Calculated properties

HSE06 run on LaBiCu2O2Se2 (space group P4mm, No. 99), V_Bi defect finished: transition level above valence band (0/-1) = 0.01 eV, transition level below conduction band (0/-1) = 1.00 eV, transition level above valence band (-1/-2) = 0.04 eV, transition level below conduction band (-1/-2) = 0.97 eV, transition level above valence band (-2/-3) = 0.09 eV, transition level below conduction band (-2/-3) = 0.92 eV
HSE06 run on Sb4Se3S3 (space group Pmc2_1, No. 26), (0 0 1) face, Se-terminated, with Sb beneath, from the bulk band edges finished: electron affinity = 4.00 eV
HSE06 run on wurtzite BeO (space group P63mc), B on Be's site next to a vacancy of Be (remark: some electrons of B_Be–v_Be(-5) may be the host's own; B_Be–v_Be(-5) may not be converged) finished: binding energy (positive if they attract) (B_Be(-3) + v_Be(-2) → B_Be–v_Be(-5)) = -1.97 eV
HSE06 run on polar orthorhombic hafnium oxide (space group Pca2_1, No. 29), (Si_Hf–V_O) defect complex finished: binding energy (positive if they attract) (Si_Hf(-2) + v_O(-2) → Si_Hf–v_O(-4)) = 1.33 eV
r²SCAN run on MgRuSn4 (space group I4/mcm), (101) surface, ending in Sn over Mg finished: work function = 4.10 eV
r2SCAN with HSE06 band edges run on CaGeSiO5 (space group C2/c, No. 15), La_Ca defect finished: unpaired electrons (charge +1) = 0.00, unpaired electrons (charge 0) = 1, unpaired electrons (charge -1) = 0.00
r2SCAN with HSE06 band edges run on α′-gallium(III) sulfide (space group Cc, No. 9), Sn_Ga defect, Wyckoff site 4a, x = 0, y = 0.07, z = 0 finished: unpaired electrons (charge +1) = 0.00, unpaired electrons (charge 0) = 1, unpaired electrons (charge -1) = 0.00
r2SCAN with HSE06 band edges run on marrite (AgPbAsS3), Ge_As defect, in the growth regime where the defect forms most readily (remark: further charges may be stable) finished: formation energy with Fermi level at valence band top (charge +1) = 0.63 eV, formation energy with Fermi level at valence band top (charge 0) = 1.26 eV, formation energy with Fermi level at valence band top (charge -1) = 1.79 eV